| crystal | case | theory | result |
|---|---|---|---|
| gaseous MnMe(CO)4 | name: tetracarbonyl(methyl)manganese | ωB97M-V//ωB97X-D3(BJ) | contribution of manganese 3d atomic orbitals to the molecular orbital that loses an electron on vertical ionization 74 %; contribution of oxygen 2p atomic orbitals to the molecular orbital that loses an electron on vertical ionization 12 %; contribution of carbon 2p atomic orbitals to the molecular orbital that loses an electron on vertical ionization 11 %; RMS radius of the orbital vacated by vertical ionization 1.4 Å |
| gaseous MnCl(CO)2 | name: dicarbonylchloromanganese | ωB97M-V//ωB97X-D3(BJ) | contribution of manganese 3d atomic orbitals to the molecular orbital that loses an electron on vertical ionization 46 %; contribution of carbon 2p atomic orbitals to the molecular orbital that loses an electron on vertical ionization 29 %; contribution of oxygen 2p atomic orbitals to the molecular orbital that loses an electron on vertical ionization 17 %; RMS radius of the orbital vacated by vertical ionization 1.8 Å |
| gaseous MnF4 | name: manganese tetrafluoride | ωB97M-V//ωB97X-D3(BJ) | contribution of manganese 3d atomic orbitals to the molecular orbital that loses an electron on vertical ionization 51 %; contribution of fluorine 2p atomic orbitals to the molecular orbital that loses an electron on vertical ionization 47 %; RMS radius of the orbital vacated by vertical ionization 1.3 Å |